DFT results

## Si, Au–In complex (Au_{Si}–In_{Si}), charge -1, spin 1/2, about Cs symmetry, nucleus: Au with 3 Si at 2.35 to 2.39 Å and 1 In at 2.74 Å, part of the defect, 2.38 Å from the atom with the most spin
HSE results
remark: transition-metal guests' couplings missed their lab check; the orbital term is left out, and may be large
isotropic ¹⁹⁷Au hyperfine coupling a: -37.3 MHz
axial ¹⁹⁷Au hyperfine coupling b (A∥ = a + 2b): 19.2 MHz

## 4H-SiC [P6_3mc], Au substitutional on Si (Au_{Si}), 4H polytype, charge -2, spin 1/2, on the hexagonal site of Si, about Cs symmetry, nucleus: Au with 4 C at 2.14 to 2.17 Å, part of the defect and with the most spin
r2SCAN on HSE06 geometries results
remark: transition-metal guests' couplings missed their lab check; the orbital term is left out, and may be large
isotropic ¹⁹⁷Au hyperfine coupling a: -56.5 MHz
axial ¹⁹⁷Au hyperfine coupling b (A∥ = a + 2b): 19.9 MHz

## ordered Hf0.5Zr0.5O2 [Pc], Au substitutional on Hf (Au_{Hf}), polar orthorhombic phase, Hf and Zr in alternate (001) planes, charge -2, spin 1/2, about C1 symmetry, nucleus: Au with 4 O at 2.09 to 2.24 Å, part of the defect and with the most spin
r2SCAN on HSE06 geometries results
remark: transition-metal guests' couplings missed their lab check; the orbital term is left out, and may be large
isotropic ¹⁹⁷Au hyperfine coupling a: -191 MHz
axial ¹⁹⁷Au hyperfine coupling b (A∥ = a + 2b): -24.1 MHz